Calculated properties

| compound | symmetry | case | theory | remark | result |
|---|---|---|---|---|---|
| H<sub>2</sub>O<sub>2</sub>/HF oxidation of the Ge-Ge bond in GeH(GeH<sub>3</sub>)<sub>2</sub>-GeH<sub>3</sub>, a cluster model of germanium, in water | - | extra explicit H2O: 3, etchant: 1 M and preassociated, oxidation: single-step | ωB97M-V/SMD//B3LYP-D4 | this method missed its lab check | E<sub>el</sub>(reactant complex) − E<sub>el</sub>(separated reactants) -29.3 kJ mol⁻¹; E<sub>elec</sub>(PC) rel. to isolated reactants -385.3 kJ mol⁻¹ |
| aqueous H<sub>2</sub>O<sub>2</sub> etch step on an oxidized Ta nitride surface (cluster TaO(OH)<sub>2</sub>-NHTaO(OH)<sub>2</sub>, Ta-N bond broken, O-O bond kept) | - | explicit solvation by 3 further H2O, 1 mol dm⁻³ etchant, mechanism in which the metal first coordinates the new ligand | LC-ωPBE-D3(BJ)/SMD//B3LYP-D4 | this method missed its lab check; includes the metal's uptake of water; the metal may hold too few waters; forms with a further bridge, which can be much lower, were left out | free energy of the pre-reaction complex with respect to the isolated reactants at 25 °C -107.8 kJ mol⁻¹; G<sub>rel</sub> of the 1st TS (forming Ta–O bond, 25 °C, zero at separated reactants) -100.2 kJ mol⁻¹; free energy of intermediate 1 (bond not yet cleaved, new ligand other than water bound to the metal) at 25 °C with respect to the separated reactants -118.8 kJ mol⁻¹; G<sub>rel</sub> of intermediate 2 after coordination of a new non-water ligand to the metal and before bond cleavage (25 °C, reference: separated reactants) -119.2 kJ mol⁻¹; TS3 free energy vs. free reactants (Ta-N bond rupture, 25 °C) -75.8 kJ mol⁻¹ |
| AsH<sub>3</sub> adsorbate on a clean GaN(10-10) substrate | - | intact molecule, surface coverage 1.01 nm^-2 | RPBE-D3//r2SCAN+rVV10 | not checked against measurements | electronic adsorption energy ΔE<sub>ads</sub>, exothermic negative -0.76 eV |
| non-crystalline Ga-Zn oxide of metal composition Ga:Zn = 1:1 | - | O atom (bonded to 2 Ga and 1 Zn; to 2 Ga and 2 Zn without the defect; 3.95 Å from the defect) at interstitial H (charge +1; as a hydroxyl; nearest metals Zn at 2.4 Å, Zn at 2.4 Å, Zn at 2.4 Å, Zn at 2.7 Å and Ga at 2.7 Å) | r2SCAN | not checked against measurements; a learned potential made the glass; without the cell's charged background, about 0.2 eV higher per unit of positive charge; with the core hole its sign may differ | O 1s binding energy shift in the initial-state approximation, relative to the O mean in the pristine film 0.02 eV; O 1s BE shift (initial state only, same atom, defective minus pristine) -0.18 eV |
| stibnite antimony trisulfide | Pnma, #62 | copper in an interstitial position | DD-RSH-CAM | a lower state may be missing; less sure for a partly filled d or f shell; this method missed its lab check | (+1/−1) CTL above the VBM 1.42 eV; (+1/−1) CTL below the CBM 0.39 eV |
| YAl<sub>3</sub>N<sub>4</sub> | Cm, #8 | aluminum-site beryllium, ordered alloy, Wyckoff position 2a, coordinated by 4 N at an average distance of 1.92 Å | DD-RSH-CAM | this method missed its lab check on levels | zero-phonon line energy E<sub>ZPL</sub> for capture of an electron by the defect with charge 0 2.38 eV; Franck–Condon shift for electron capture at charge 0 0.89 eV; mean phonon energy ħω for electron capture at q = 0 64 meV; lower limit on the Huang–Rhys factor for electron capture by a center of charge 0 13.9; classical activation energy for non-radiative electron capture by a centre of charge 0 0.62 eV; emission peak energy for radiative electron capture in charge state 0 1.49 eV |
| the reactant complex of the gas-phase abstraction Cu(Me-amd) + O → Cu(CH3NC(CH3)NCH2) + OH | - | triplet; Me-amd: N,N'-dimethylacetamidinate | PW6B95-D3(BJ)//ωB97X-D3(BJ) | not checked against measurements | enthalpy relative to the separated reactants at 298 K -256.1 kJ mol⁻¹ |
| cubic boron arsenide | - | hydrogen in an interstitial position neighboring arsenic-site silicon, charge state 0, Cs symmetry | PBEsol at r2SCAN's lattice | - | H–B bond length at the defect (64-site supercell, single k-point) 1.234 Å; Si–H bond length at the defect (64-site supercell, single k-point) 1.609 Å |
| pristine monoclinic HfO<sub>2</sub>(-111) | - | C atom (bonded to O and Co; one of 5 alike) of intact adsorbed dicobalt hexacarbonyl tert-butylacetylene, surface concentration Γ = 0.76 nm⁻² | HSE06 ΔSCF on r2SCAN+rVV10 geometries | not checked against measurements; at best metastable, as a reacted form is lower; less sure, as electrons probably drifted into a level that the hole pulls down | core-level C 1s binding-energy shift (relative to C bonded to O and Co in gaseous CCTBA, a mean over 6 such atoms) -1.04 eV |
| In-Ga-Zn oxide (amorphous, 1:4:1 metal atomic ratio) | - | O atom (neighbours Ga at 1.85 Å (which has 4 O), Ga at 1.95 Å (5 O), In at 2.10 Å (5 O); 2.66 Å from the defect) at an O vacancy (charge 0; the missing O was bonded to 3 In and 1 Ga; nearest metals Ga at 1.6 Å, In at 1.8 Å, In at 2.6 Å, In at 2.7 Å and Ga at 3.2 Å) | LAK with a full core hole on r2SCAN geometries | such values missed their lab check; a learned potential made the glass | change in oxygen K-edge X-ray absorption onset energy from that of the same atom without the defect -0.13 eV; change in oxygen K-edge X-ray absorption centroid energy from that of the same atom without the defect -0.02 eV |
| purple plague | Fm-3m, #225 | unsupported 0.69-nm-thick nanosheet with (111) faces, made, 6 atomic planes, both surfaces ending in Al 0.87 Å above the adjacent Au plane as cut | RPBE on rescaled r2SCAN geometries | not checked against measurements | excess energy with respect to bulk at 0 K 0.305 eV per atom; surface excess energy based on nominal area at 0 K 0.91 J m-2 |
| monoclinic ZrO2 | P21/c | Ga on Zr's site, charge +2, spin 3/2, about C1 symmetry, nucleus: O with 3 Zr at 2.06 to 2.14 Å, 4.72 Å from the atom with the most spin | r2SCAN on HSE06 geometries | a lower, rearranged state exists | nuclear quadrupole coupling constant of ¹⁷O -0.83 MHz; Voronoi spin population of the atom 0.082 electrons |